As6Ba2O11 in P1 / r2SCAN / highest lattice vibrational frequency 852 cm⁻¹ / frequency of the highest longitudinal optical (LO) mode at the Γ point 852 cm⁻¹ / average phonon frequency ⟨ω⟩ 319 cm⁻¹ / Debye temperature θD from the average phonon frequency 612 K / largest frequency gap in the phonon band structure 60 cm⁻¹ / vibrational zero-point energy 59.3 meV/atom
lead dioxide (PbO2) in Pnma, n-type carriers / HSE06 with spin–orbit coupling / maximum power factor divided by relaxation time at 300 K 1.3 ×10¹⁰ W/(m K² s) / maximum power factor divided by relaxation time at 600 K 4.0 ×10¹⁰ W/(m K² s) / maximum power factor divided by relaxation time at 900 K 7.2 ×10¹⁰ W/(m K² s)